{"compound": "vacant Al site close to the coherent, pseudomorphic Al0.5Ga0.5N/GaN(0001) interface", "system": "4.1 Å into the Al0.5Ga0.5N from interface 1, the Ga face, (0001), of GaN against Al0.5Ga0.5N, at a site bonded to 4 N", "method": "HSE06", "remark": "one site in one model; the defect moves or rebonds away from this site; not converged with the cell's size; a broken-symmetry spin state; this method missed its lab check", "U_eff = E(q+1) + E(q−1) − 2E(q) at q = +2 [eV]": -0.30}
{"compound": "cubic BN", "system": "H_i–H_i center, charge +1, spin 1/2, about C3v symmetry, nucleus: H with 1 N at 0.98 Å and 1 B at 1.42 Å, part of the defect, 2.73 Å from the atom with the most spin", "method": "HSE06", "remark": "this charge is never the stable one", "¹H Fermi contact coupling [MHz]": -10.2, "¹H anisotropic hyperfine constant b (A∥ = a + 2b) [MHz]": 11.1, "spin-up minus spin-down electron count in the atom's Voronoi cell [electrons]": 0.015, "integrated s spin density inside the atomic PAW sphere [electrons]": -0.002, "integrated p spin density inside the atomic PAW sphere [electrons]": 0.006}
{"compound": "bare cubic TaN(100), distorted", "system": "reaction HfCl3* → HfCl2* + Cl* (further dissociation; following HfCl4 → HfCl3* + Cl*; the grafted Hf is bonded to one N of the surface), 1.54 nm² cell", "method": "r2SCAN+rVV10", "remark": "not checked against measurements; the ideal slab's distortion is peculiar to this cell", "energy barrier of the reverse step [eV]": 0.03}
{"compound": "amorphous In-Ga-Zn oxide (In:Ga:Zn = 5:1:6)", "system": "O atom (bonded to 2 In and 3 Zn; to 2 In and 2 Zn without the defect; 3.99 Å from the defect) at an O vacancy (charge 0; the missing O was bonded to 1 In, 1 Ga and 2 Zn; nearest metals Ga at 1.4 Å, Zn at 1.6 Å, Zn at 1.7 Å, In at 2.7 Å and Zn at 3.3 Å)", "method": "HSE06 on r2SCAN geometries", "remark": "such values missed their lab check; a learned potential made the glass", "¹⁷O QCC (C_Q) [MHz]": -3.87}
{"compound": "water attack on cluster-modeled ScN (ScCl2(H2O)-NHSc(OH)2(H2O)) with Sc-N bond rupture in aqueous solution", "system": "3 further explicit waters, in pure water, hydrolysis", "method": "LC-ωPBE-D3(BJ)/SMD//B3LYP-D4", "remark": "this method missed its lab check; includes the metal's uptake of water; the metal may hold too few waters; forms with a further bridge, which can be much lower, were left out", "Gibbs energy change ΔG for forming the prereaction complex from the separated reactants at 25 °C [kJ mol⁻¹]": -98.5, "Gibbs energy of the transition state relative to the separated reactants (Sc-N breaking and H transfer, 25 °C) [kJ mol⁻¹]": -34.5, "Gibbs free energy change from the separated reactants to the product complex at 25 °C [kJ mol⁻¹]": -151.2}
{"compound": "gaseous Ir(OAc)", "system": "name: (acetato)iridium", "method": "binary-encounter-Bethe (BEB) theory on G0W0 levels//ωB97X-D3(BJ)", "remark": "not checked against measurements; a ground state's spin is unsure", "total electron-impact ionization cross section at 8 eV [Å²]": 0.00579, "total electron-impact ionization cross section at 10 eV [Å²]": 0.672, "total electron-impact ionization cross section at 12 eV [Å²]": 1.74, "total electron-impact ionization cross section at 15 eV [Å²]": 3.66, "total electron-impact ionization cross section at 20 eV [Å²]": 6.96, "total electron-impact ionization cross section at 30 eV [Å²]": 11.5}
{"compound": "amorphous oxide of In and Zn in the atomic ratio 1:1", "system": "O atom (bonded to 2 In and 2 Zn; 3.47 Å from the defect) at interstitial H (charge +1; as a hydroxyl; nearest metals Zn at 2.5 Å, Zn at 2.5 Å, Zn at 2.5 Å, In at 2.7 Å and In at 2.8 Å)", "method": "r2SCAN", "remark": "such values missed their lab check; a learned potential made the glass; includes a lasting rearrangement of the glass", "¹⁷O QCC (C_Q) [MHz]": 1.75, "ηQ": 0.89}
{"compound": "amorphous oxide of In and Ga in the atomic ratio 1:5", "system": "Ga atom (with a share of the trapped electrons; neighbours O at 1.88, 1.88 and 1.93 Å; nearest metal Ga at 2.47 Å; 1.5 Å from the defect) at an O vacancy with one H 2.8 Å away (charge -1; as H on metal; the missing O was bonded to 3 Ga; the metals nearest to the vacant site are Ga at 1.5 Å, Ga at 1.7 Å, Ga at 2.2 Å, Ga at 3.2 Å and Ga at 3.3 Å)", "method": "r2SCAN", "remark": "a learned potential made the glass; metals trap two of the electrons, and in HSE06 such forms are almost never as stable as charge +1", "change in s-orbital occupation in the atomic sphere relative to the same atom in the defect-free structure": 0.11}
{"compound": "amorphous oxide of In and Zn in the atomic ratio 1:2", "system": "O atom (bonded to 1 In and 3 Zn; 3.28 Å from the defect) at an O vacancy (charge +2; the missing O was bonded to 3 Zn; nearest metals Zn at 2.1 Å, Zn at 2.2 Å, Zn at 2.8 Å, Zn at 2.8 Å and Zn at 3.2 Å)", "method": "r2SCAN", "remark": "not checked against measurements; a learned potential made the glass; without the cell's charged background, about 0.2 eV higher per unit of positive charge; with the core hole its sign may differ", "O 1s binding energy shift without final-state effects, relative to the O average in the defect-free film [eV]": 0.28, "O 1s binding energy shift in the initial-state approximation, relative to the same atom without the defect [eV]": 0.10}
{"compound": "oxygen vacancy near the a-ZrO2/a-Al2O3 interface", "system": "0.0 Å into the amorphous Al2O3 from interface 1, at a site bonded to 2 Al + 1 Zr", "method": "HSE06", "remark": "one site in one model", "net spin polarization N↑ − N↓ in charge state 0 [μ_B]": 0.00, "shortest Al···Al separation across the vacancy, charge state 0 [Å]": 2.75}
{"compound": "HfO2", "space_group": "Pca21", "system": "Mg on Hf's site next to Si on Hf's site, charge -1, spin 1/2, about C1 symmetry, nucleus: Hf with 7 O at 2.09 to 2.22 Å, 3.58 Å from the atom with the most spin", "method": "HSE06", "remark": "this charge is never the stable one; the electron may be partly the host's own; the isotropic part lacks core polarization", "hafnium-177 hyperfine interaction tensor eigenvalue closest to zero [MHz]": -6.90, "principal component of A(¹⁷⁷Hf) with the second-largest magnitude [MHz]": -7.55, "¹⁷⁷Hf A-tensor eigenvalue of largest magnitude [MHz]": -7.85}
{"compound": "H elimination from adsorbed Si3H8 to adsorbed SiH3SiHSiH3 on Si-terminated RhSi(011) (MnP-type, lattice axes b < a < c) carrying 10.1 F/nm²", "system": "1.58 nm² cell", "method": "r2SCAN+rVV10//rev-vdW-DF2", "remark": "the same calculation in rev-vdW-DF2 missed its lab check on clean surfaces' barriers; the layer has a lower arrangement that the search missed; the surface itself rearranges; counts from the reactant's rearranged layer; the top may be too high, as its layer is in a higher form than the reactant's; may include a further rebuilding of the surface; any barrier to entering the layer is left out; DFT didn't follow the whole path", "Ea,app (from the gas-phase reactant) [eV]": -0.99}